Crystal	Case	Functional	Remark	Result
stepped silicon (001)-(2×1) surface, nonrebonded SB edge structure, all other surface sites capped by H	reaction Cl* + H* → HCl(g) (recombinative desorption) at two neighbouring atoms of a step's edge (Ge-Cl and Ge-H), 4.73 nm² cell	r2SCAN+rVV10	the saddle may be that of another motion	TS distance between the Cl and H atoms that become bonded 1.30 Å; transition-state interatomic distance of the Ge–H bond broken in the reaction 3.60 Å; transition-state interatomic distance of the Ge–Cl bond broken in the reaction 2.70 Å; lower bound on the imaginary vibrational wavenumber of the transition state 263 cm⁻¹
otherwise clean Si(001)-2×1, with one Sb atom in the nearest like top site that isn't bonded to the site	reaction Cl* + H* → HCl(g) (recombinative desorption) at the two atoms of one dimer (Si-Cl and Si-H), 2.36 nm² cell	r2SCAN+rVV10	the saddle may be that of another motion	TS distance between the Cl and H atoms that become bonded 1.29 Å; transition-state interatomic distance of the Si–H bond broken in the reaction 3.69 Å; transition-state interatomic distance of the Si–Cl bond broken in the reaction 2.78 Å; lower bound on the imaginary vibrational wavenumber of the transition state 158 cm⁻¹
otherwise H-saturated Si(001)(2×1) containing rebonded SB steps	reaction SiH2Cl* + H* → SiH2* + HCl(g) (elimination from an adsorbed fragment; the group's Cl leaves with the other site's H, and its Si atom bonds to that site) at two neighbouring rebonded atoms at a step's foot (Si-SiH2Cl and Si-H), 4.73 nm² cell	r2SCAN+rVV10	-	TS distance between the Cl and H atoms that become bonded 1.73 Å; R(Si-Si) in the transition-state geometry, new bond 2.70 Å; transition-state interatomic distance of the Si–Cl bond broken in the reaction 3.00 Å; transition-state interatomic distance of the Si–H bond broken in the reaction 1.84 Å; lower bound on the imaginary vibrational wavenumber of the transition state 820 cm⁻¹